crystal; system; method; remark; result
O-decorated Si dangling bond with three Si back-bonds near the nitrided SiO2/Si(001) interface; 1.4 Å into the Si from interface 1; HISS; "one site in one model; a lower structure may be missing; the passivant also bonds to other atoms; the defect moves or rebonds away from this site; the same calculation in HSE06 missed its lab check"; "defect level (+1/0) above EV of silicon 0.45 eV; defect level (0/-1) above EV of silicon 0.81 eV"
Si vacancy near the HfO2/Si(001) interface; 1.6 Å into the Si from interface 2, the lower (001) face of Si against HfO2, at a site bonded to 4 Si; hybrid DFT (HSE06); "one site in one model; one charge is only metastable; a nearby site is lower; a lower state of another sort isn't counted; the defect moves or rebonds away from this site; includes a wider rearrangement of the stack; not converged with the cell's size; this method missed its lab check"; "defect level (+1/0) above EV of silicon 1.42 eV; EC − Et (+1/0, Si) -0.29 eV; (+1/0) charge transition level above the VBM of amorphous HfO2 4.27 eV; EC − Et (+1/0, a-HfO2) 1.29 eV"
H_i in the interfacial region of Si2N2O on Si(001); 2.7 Å into the Si from interface 1, bonded to 1 N at charge +1, bonded to 1 Si at charge -1; TASK; "one site in one model; a metastable level in HSE06; the same calculation in HSE06 missed its lab check"; defect level (0/-1) above EV of silicon 0.44 eV
a Si vacancy near the interface of Si4O5N2 on Si(001); 3.4 Å into the Si from interface 1; HISS; "one site in one model; one charge is only metastable; the defect moves or rebonds away from this site; a nearby site is lower; a lower state of another sort isn't counted; the same calculation in HSE06 missed its lab check"; defect level (-2/-3) above EV of silicon 1.76 eV
an O vacancy with added H near the interface of HfO2/SiO2 on Si(001) (model 2); 0.8 Å into the amorphous SiO2 from interface 1, the upper (001) face of Si against SiO2; hybrid DFT (HSE06); "one site in one model; the passivant doesn't stay bonded at the defect; its depth differs with its charge; this method missed its lab check"; defect level (+1/-1) above EV of silicon 0.58 eV
an O vacancy with added H near the interface of Hf0.5Zr0.5O2/SiO2 on Si(001); 0.1 Å into the amorphous Hf0.5Zr0.5O2 from interface 2, the first interface of SiO2 with Hf0.5Zr0.5O2; hybrid DFT (HSE06); "one site in one model; the passivant doesn't stay bonded at the defect; includes a wider rearrangement of the stack; its depth differs with its charge; this method missed its lab check"; defect level (+3/+1) above EV of silicon 0.76 eV
In_Si near the Si3N4/Si(001) interface; 3.9 Å into the Si from interface 1; TASK; "one site in one model; a metastable level in HSE06; the same calculation in HSE06 missed its lab check"; defect level (0/-1) above EV of silicon 0.05 eV
O vacancy near the interface of a ZrO2 and SiO2 bilayer on Si(001), ZrO2 outermost; 2.7 Å into the amorphous SiO2 from interface 3, the second interface of SiO2 with ZrO2, at a site bonded to 1 Si + 1 Zr; HISS; "one site in one model; includes a wider rearrangement of the stack; the same calculation in HSE06 missed its lab check"; defect level (+2/+1) above EV of silicon 0.39 eV